DFT results

formula & method & remark & result \\
\hline
Cmcm ScSi(010) on P-4m2 InGaAs2(100) [zincblende (110)] & r2SCAN+rVV10 & this method failed a lab check: work of separation & work of separation 1.40 J/m² \\
Fm-3m TiN(100) on P2/c ZnWO4(010) & r2SCAN+rVV10 & this method failed a lab check: work of separation & work of separation 0.83 J/m² \\
GeAsSe(001) (Pnna) grown on MgCN$_2$(01$\bar{1}$2) (R$\bar{3}$m) & r2SCAN+rVV10 & - & work of separation 0.28 J/m²; shortest distance across 3.24 Å; interface dipole 0.02 eV \\
interface between K(110) and CrB-type NbB(111) & r2SCAN+rVV10 & - & work of separation 1.02 J/m²; work of adhesion (at most twice the metal's surface energy) 0.26 J/m²; contact angle 0 degrees; spacing 2.62 Å \\